Computed values

marcasite FeS2 [Pnnm, no. 58], at 600 K | r²SCAN | median mean free path (MFP) of heat-conducting phonons: 25 nm | median group velocity of heat-carrying phonons: 4.0 km/s | thermal-conductivity-weighted median phonon lifetime: 6.4 ps
orthorhombic O2Si [Ibam, no. 72], 1s core orbital of oxygen | HSE | binding energy below the valence band edge: 527.97 eV
hexagonal AgAsCa [P-62m, no. 189] | r²SCAN | formation enthalpy: -0.90 eV/atom
triclinic KNaO7S2 [P-1, no. 2] | r²SCAN | frequency of the highest polar LO mode: 1354 cm⁻¹